First-principles data

Al2Te5 (I4/m, #87) by r2SCAN+rVV10 shifted to the HSE06 gap => calculated energy difference ΔE (absorption onset minus band gap) 0.22 eV, E_onset (direct absorption, α = 10/μm) 2.17 eV, maximum theoretical PV efficiency for a 0.5-micrometer-thick absorber (direct absorption only) 19.4 %
Ta2AcCsO7 (P4/mmm, #123) by DFT-r2SCAN => in-plane electron effective mass m*_ab 0.38 m_e